Calculated properties

| crystal | system | theory | remark | result |
|---|---|---|---|---|
| amorphous InGaZnO4 cooled from the melt at 3 K/ps | H atom (neighbours Ga at 1.53 Å (which has 3 O); nearest O at 2.48 and 2.49 Å) at an O vacancy holding one H (charge -1; as H on metal; the missing O was bonded to 3 Ga; nearest metals Ga at 1.9 Å, Ga at 2.4 Å, Ga at 2.5 Å, Ga at 2.7 Å and Zn at 3.4 Å) | LAK on r²SCAN geometries | such values missed their lab check, which had only other elements; a learned potential made the glass; it may ionize in a larger cell; metals trap two of the electrons, and in HSE06 such forms are almost never as stable as charge +1 | ²H quadrupole coupling C_Q (eQV_zz/h) 0.094 MHz; asymmetry parameter η of the electric field gradient tensor 0.03 |
| SiO2(0001) (α-quartz) with a surface hydroxyl density of 9.7 nm⁻² in the form of geminal silanols | etch step (*O)2SiF(OH) + HF(g) + H2O(g) → (*O)SiF2(OH) + *OH + H2O(g) (HF breaking the Si-O back bond, with H2O as the proton's relay), in-plane supercell area: 1.44 nm2 | rev-vdW-DF2//r²SCAN+rVV10 | not checked against measurements; a better way to the gas may need less | desorption energy of the product molecule 0.57 eV |